DFT results

With r2SCAN meta-GGA, we obtain for Ba5Ru2O9Cl2 (P63/mmc) an energy above hull (E_hull) of 0.0 meV per atom, an E_coh of 5.24 eV per atom and a mass density of 4.96 g cm⁻³.

Calculations on Cs2SrFeBr6 (C2/m, #12) with r2SCAN+U+rVV10 yield an energy above hull (E_hull) of 43 meV per atom and a mass density of 4.14 g cm⁻³.